GaAuCoTi (I-4m2, tetragonal), under 4 GPa pressure / PBEsol+SOC / density of states within about 0.2 eV of the Fermi level: 0.403 states/eV per atom / largest spin moment on one atom: 0.963 μB / largest orbital moment on one atom, in size: 0.027 μB
TiTaSi (I4/mmm, tetragonal) / LDA (VWN) / density of states within about 0.2 eV of the Fermi level: 0.622 states/eV per atom
Ta2ZrMoSi2 (Fmm2, orthorhombic) / DFT-PBEsol / density of states within about 0.2 eV of the Fermi level: 0.629 states/eV per atom / shear modulus (Hill average): 109.7 GPa / Young's modulus (Hill average): 279.2 GPa / Drude plasma energy (mean over directions): 2.827 eV / resistivity times mean free path, ρλ (mean over directions): 20.82 10⁻¹⁶ Ω m² / Poisson's ratio (Hill average): 0.273
AlAgTi (P6_3/mmc, hexagonal) / DFT-PBEsol / density of states within about 0.2 eV of the Fermi level: 0.936 states/eV per atom / shear modulus (Hill average): 59.73 GPa / Young's modulus (Hill average): 154.2 GPa / elastic constant C11: 228.9 GPa / elastic constant C12: 91.52 GPa / elastic constant C13: 74.62 GPa